Q: What does RPBE//r2SCAN+rVV10 give for the etch step (*Si)SiF3 + HF(g) → *SiH + SiF4(g) (HF breaking the last Si-Si back bond; once the site has reacted with 2 F2) on Si(111) whose top-layer Si atoms each carry one F (1.15 nm² supercell) (remark: not checked against measurements; an adsorbed atom starts beneath the surface)?
A: The reactant adsorption energy before reaction (negative means binding) is 0.26 eV, the reaction energy from the separated reactants to the separated products is -2.41 eV, the energy of the adsorbed products relative to the separated reactants, before desorption is -2.16 eV and the energy of the desorbed gaseous product relative to its adsorbed state is -0.25 eV.

Task: estimate the PBEsol ΔSCF on r2SCAN+rVV10 geometries result for a surface O atom (bonded to 4 In; 2.2 Å below the surface's top heavy atom; one of 3 alike) of hydroxylated (111) surface of bixbyite-type In2O3 with a bridging OH coverage of 3.4 nm⁻².
Answer: O 1s ionization potential (IP, relative to vacuum, aligned to one experimental line) 533.79 eV and oxygen 1s core-electron binding energy shift (ΔCEBE) from the same level in the substrate -0.26 eV